At the transition-state theory on r2SCAN+rVV10 level, the reaction MoCl5 → MoCl4* + Cl* at a full inhibitor layer of acetylacetone (enol) (bound by Hacac → C5H7O2* + ½ H2; 2.5 per nm²), less one molecule per cell, on clean (0001) surface of ruthenium (in-plane cell area 1.57 nm², pressure of the gas 10 Pa) (remark: not checked against measurements; with estimated vibrations) shows a log10 of the backward rate constant (s⁻¹) at 400 °C of 8.2 and a log10 of the reactive sticking probability at 400 °C of 0.0.
At the LAK ΔSCF on r2SCAN geometries level, an O atom (of a hydroxyl; neighbours Zn at 1.98 Å (which has 4 O), In at 2.17 Å (5 O), Zn at 2.33 Å (5 O); H at 0.996 Å; 1.0 Å from the defect) at interstitial H (charge +1; as a hydroxyl; nearest metals Zn at 2.5 Å, In at 2.6 Å, Zn at 2.6 Å, Zn at 2.6 Å and Zn at 2.6 Å) in non-crystalline In-Zn oxide of metal composition In:Zn = 1:3 (remark: a learned potential made the glass; without the cell's charged background, about 0.2 eV higher per unit of positive charge) shows a ΔE_B(O 1s) with respect to the pristine-film O average of 1.92 eV.